| crystal | symmetry | system | method | remark | result |
|---|---|---|---|---|---|
| Cd4MgHg3S4Se4 | P3m1 | - | DFT (PBEsol) | - | crystal density 5.958 g/cm³; nearest-neighbor distance averaged over all atoms 2.542 angstrom; cell parameter a 8.423 angstrom; c-axis lattice parameter 6.894 angstrom; average distance from Mg to its 4 nearest neighbors 2.527 angstrom; average distance from Hg to its 4 nearest neighbors 2.614 angstrom |
| NiPdGeSi(1 0 0) surface | Pmn2₁ | thickness t = 6.7 Å | DFT (r2SCAN) | doubtful: it includes the strain energy of another functional's geometry | surface energy σ 1.38 J/m^2 |